dried amorphous SiO₂ substrate with exposed, strained silicon sites and 1.4 × 10¹⁴ free OH groups per cm², surface Si atom (bonded to 3 O, and to N of the adsorbate; 1.4 Å below the adsorbate-free surface's top heavy atom) beside reacted Ta(NMe2)5 (split into C8H24N4Ta (on O) and C2H6N (on Si)), coverage = 0.69/nm2
functional: r²SCAN+rVV10
remark: one small patch, and a learned potential made the glass; the surface is metastable, as it has a lower form; other products may be lower
shortest bond length Si-O: 1.62 Å
longest bond length Si-O: 1.63 Å
bond length Si-N (to the adsorbate): 1.69 Å